Simulation summary

- trigonal Nb2MgBa3O9 (P-3m1): GGA-PBEsol (remark: of the electrons alone, at long wavelengths) refractive index 2.22, linear birefringence 0.0379
- Li2B4O7 (I41cd): revPBE (remark: of the electrons alone, at long wavelengths) refractive index 1.57, linear birefringence 0.0551 [observed: refractive index = 1.5729 (single crystal, at 365.015 nm, along c, 298 K), size of the birefringence = 0.055 (at 1014 nm)]
- chalcopyrite ZnSnP2 (I-42d): HSEsol (remark: of the electrons alone, at long wavelengths) refractive index 3.12, linear birefringence 0.00980
- rhombohedral B4C: GGA-PBE (remark: of the electrons alone, at long wavelengths) refractive index 2.88, linear birefringence 0.297 [observed: refractive index = 3.19 (at 18500 nm)]
- tetragonal ZnNd2BaO5 (I4/mcm): HSE06+D3 (remark: of the electrons alone, at long wavelengths) refractive index 2.05, linear birefringence 0.0185
- spinel Ga2ZnO4 (Fd-3m): r2SCAN meta-GGA (remark: of the electrons alone, at long wavelengths) refractive index 1.95 [observed: refractive index = 1.948 (spinel, single crystal, at 600 nm, ellipsometry)]
- ordered scheelite-type Mo2FeBi3O12: PBE+U (remark: of the electrons alone, at long wavelengths) refractive index 2.41, linear birefringence 0.140
- barite-type KClO4: PBE+D3 (remark: of the electrons alone, at long wavelengths) refractive index 1.50, linear birefringence 0.00431 [observed: refractive index = 1.4717]